Computed values

According to GGA-PBEsol, a nickel dopant on a manganese site in L21 MnRh2Al (1 in 8) has a DOS within ~0.4 eV of EF of 0.597 states/eV per atom, a spin polarization ratio near the Fermi energy of 58.40 %, a net spin magnetisation per cell of 30.69 μB and a largest atomic spin magnetic moment of 3.468 μB.

According to r2SCAN+D4+SOC, La8As3PSe4 (space group R-3m, No. 166) has a DOS within ~0.4 eV of EF of 0.421 states/eV per atom.